| compound | space group | system | functional | remark | result |
|---|---|---|---|---|---|
| Na6FeBr6Cl2 | Fm-3m | - | r2SCAN+U+rVV10 | - | Néel point 0.80 K; T_MF 1.9 K; magnon energy bandwidth 0.44 meV |
| CrP4O12 | P21 | - | r2SCAN+U shifted to the HSE06 gap | - | 589 nm refractive index 1.11 |
| P6/mmm YCo5(0001) grown on I-42d SiO2(101) | - | - | r2SCAN+rVV10 | - | interface dipole barrier -0.58 eV |
| Hf2Fe2Ir2ZnAl | P-4m2 | 193Ir Mössbauer spectrum | DFT-r2SCAN | - | quadrupole splitting ΔE_Q of Ir 0.51 mm/s; principal EFG component V_zz at the Ir site 3.25 ×10²¹ V/m²; Ir-site field-gradient asymmetry parameter 0.38 |
| F-43m AlP(100) grown on P-4m2 Ga2AsP(001) [zincblende (100)], fit 4 | - | - | r2SCAN+rVV10 | - | interfacial separation energy per unit area 3.00 J/m² |
| Pb(111) on NaF(001) | - | - | r2SCAN+rVV10 | - | interfacial distance 3.19 Å |
| P21/m Bi2In4S9(001)/I-42d ZnGeAs2(110) | - | - | r2SCAN+rVV10 with HSE06 band edges | this method missed its lab check | conduction band discontinuity ΔE_c (positive if higher in Bi2In4S9) -0.38 eV |
| Fe4Co8Ga3Ge | R-3m | - | r2SCAN + spin-orbit coupling | - | magnetocrystalline anisotropy K -0.058 MJ/m³; magnetocrystalline anisotropy energy -0.0056 meV per magnetic atom |
| Ti4Nb4Al | Fmmm | - | DFT-r2SCAN | With all its spins parallel, the crystal lies 7.4 meV per spin above this order in r2SCAN, which is far less than in the model. So its spins don't follow the model, and none of these values can be relied on | paramagnetic Curie–Weiss temperature 268 K; lowest magnon propagation speed 30 km s⁻¹ |
| R-3m Bi2Te2Se(0001)/P63/mmc BN(0001) | - | - | r2SCAN+rVV10 with HSE06 band edges | this method missed its lab check | conduction band discontinuity ΔE_c (positive if higher in Bi2Te2Se) -3.93 eV |
| La6IrPt2Br3 | C2/m | 193Ir Mössbauer spectrum | r2SCAN+rVV10 | - | quadrupole splitting ΔE_Q of Ir -3.65 mm/s; principal EFG component V_zz at the Ir site -22.3 ×10²¹ V/m²; Ir-site field-gradient asymmetry parameter 0.62 |
| Ag2BeSnSe4 | I-4 | tin vacancy (VSn) | DFT-HSE06 | - | E(+/2+) - E_VBM 0.40 eV; E_CBM - E(+/2+) 1.04 eV; E(0/+) - E_VBM 0.44 eV; E_CBM - E(0/+) 1.00 eV |